SrNiPtGa2 in #129 by r2SCAN → optical reflectivity R at 450 nm 58 %, optical reflectivity R at 550 nm 61 %, optical reflectivity R at 633 nm 65 %, optical reflectivity R at 650 nm 66 %